HISS predicts that H_i defect in amorphous In-Sn-Zn oxide, cation ratio In:Sn:Zn = 4:1:1 (150-atom sample no. 4, Fermi level at the conduction band minimum, against ½H2) (remark: a learned potential made the glass; not checked against measurements) has a formation energy of the most favorable site in the +1 charge state of -1.07 eV and a ΔEf(q = -1) at the lowest-energy site, with q = -1 limited to the hydride of 0.80 eV.
HSE06 (relaxed in HSE06) gives interstitial H in amorphous In-Ge oxide (In:Ge = 5:1) (155-atom sample no. 3, Fermi level at the conduction band minimum, against ½H2) (remark: a learned potential made the glass; not checked against measurements) a formation energy of the most favorable site in the +1 charge state of -1.18 eV, a ΔEf(q = -1) at the lowest-energy site, with q = -1 limited to the hydride of 0.96 eV and a lowest formation energy over all sites for a hydroxyl next to two trapped electrons at charge -1 of 0.15 eV.
HISS gives interstitial H in amorphous In-Hf oxide (In:Hf = 5:1) (155-atom sample no. 4, Fermi level at the conduction band minimum, against ½H2) (remark: a learned potential made the glass; not checked against measurements) a formation energy of the most favorable site in the +1 charge state of -0.96 eV and a ΔEf(q = -1) at the lowest-energy site, with q = -1 limited to the hydride of 0.27 eV.